Computed values

## Ge3Ti2Zn in Amm2, under biaxial strain of -2% in the (100) plane
DFT (r2SCAN) results
longest distance from Ti to its first shell of neighbours: 3.200 Å
strain normal to the (100) plane: 1.403 %

## TiSi3C4 in Pmm2
DFT (r2SCAN) results
longest distance from Ti to its first shell of neighbours: 2.036 Å

## Rh5Ti in Cmmm, at 15 gigapascals
DFT (r2SCAN) results
longest distance from Ti to its first shell of neighbours: 2.659 Å
change in volume: -4.991 %

## B19 PtTi, under biaxial strain of -2% in the (001) plane
DFT (r2SCAN) results
longest distance from Ti to its first shell of neighbours: 2.965 Å
strain normal to the (001) plane: 1.564 %

## C54-titanium disilicide, uniaxial [001] strain of +2.4%
DFT (r2SCAN) results
longest distance from Ti to its first shell of neighbours: 2.781 Å
mean transverse strain: -0.313 %

## ordered Zr0.5Ti0.5Te2 in C2/m, at 2 gigapascals
r2SCAN+D3(BJ) results
longest distance from Ti to its first shell of neighbours: 2.775 Å
change in volume: -5.672 %

## Ti2Cr in Cmcm, at 4 GPa
DFT (r2SCAN) results
longest distance from Ti to its first shell of neighbours: 3.045 Å
change in volume: -2.714 %

## Hf3InTi2 in Cmmm, at 6 gigapascals
DFT (r2SCAN) results
longest distance from Ti to its first shell of neighbours: 3.107 Å
change in volume: -4.910 %

## Nb5Ti in Cmmm, at 2.5 gigapascals
DFT (r2SCAN) results
longest distance from Ti to its first shell of neighbours: 2.869 Å
change in volume: -1.493 %